First-principles data

ordered Sc0.125In0.125Al0.75N (space group P3m1), neutral V_{N} center (site 1 of 8), 64-atom cell, from the pure elements
functional: SevenNet-l3i5 (machine-learned potential)
E_f: 5.95 eV

UCu2As2 (space group P-3m1), (11-20) surface, 4.0 Å film
functional: HSE12s
total magnetic moment per atom: 0.40 μB/atom

Ti6AuGa5 (space group Immm)
functional: r²SCAN
cell parameter a: 3.968 angstrom
b lattice parameter: 7.936 angstrom
c lattice constant: 11.92 angstrom
density: 7.370 g cm⁻³
nearest-neighbor distance averaged over all atoms: 2.759 angstrom
separation of the closest pair of atoms: 2.740 angstrom

Ti2WAl (110) surface (space group P4/mmm), 9.1 Å film
functional: DFT-LDA
electronic density of states near the Fermi level (within about 0.2 eV): 1.018 states/eV per atom

NbFeSe2 (space group P21/c), Ru substituting for Fe, 1 in 8
functional: HSE06+D3(BJ)
net spin magnetization integrated over the cell: 15.03 Bohr magnetons
maximum local spin moment: 3.188 Bohr magnetons

Cs2LiCrI6 (space group P-3m1), neutral I_{i} center, 30-atom cell
functional: GGA-PBEsol
net spin magnetization integrated over the cell: 10 Bohr magnetons
maximum local spin moment: 3.067 Bohr magnetons

Pd4AuIn3 (space group P4/mmm), neutral Au_{In} center (site 2 of 3), 32-atom cell
functional: optB88-vdW
electronic density of states near the Fermi level (within about 0.4 eV): 0.360 states/eV per atom

Sr2MgSb2 (110) surface (space group Cmc21), 9.2 Å film
functional: HSEsol
electron affinity (EA): 2.16 eV

Ca4Sn2S3O5 (space group Pm)
functional: MACE-MPA-0 (machine-learned potential)
formation enthalpy: -2.05 eV atom⁻¹

Ba3Nb2S7 (space group I4/mmm)
functional: AM05
electronic density of states near the Fermi level (within about 0.4 eV): 0.271 states/eV per atom

RhPt (space group R-3m), (10-11) surface, 4.7 Å film
functional: r²SCAN
nearest-neighbor distance averaged over all atoms: 2.575 angstrom
film thickness (nucleus to nucleus): 3.372 angstrom
separation of the closest pair of atoms: 2.559 angstrom

Na2LiRh3S6 (space group R-3)
functional: HSE12s
cell volume per atom: 17.0 Å3/atom

AgAlSTe (space group I212121)
functional: AM05
cell volume per atom: 25.4 Å3/atom

BaRu2O6 (space group Pbam), (100) surface, 9.0 Å film
functional: mBEEF
remark: doubtful: it includes the strain energy of another functional's geometry
γ_surf: 0.74 J m⁻²

KNaZnO2 (space group C2/c), (001) surface, 4.4 Å film
functional: HSE
calculated band-gap energy: 3.03 eV

Bi3AsS6 (space group Cmc21), Se_{S} center (next to 1 As and 3 Bi), 1 in 24
functional: BEEF-vdW
remark: doubtful: it includes the strain energy of another functional's geometry
substitution energy: -0.03 eV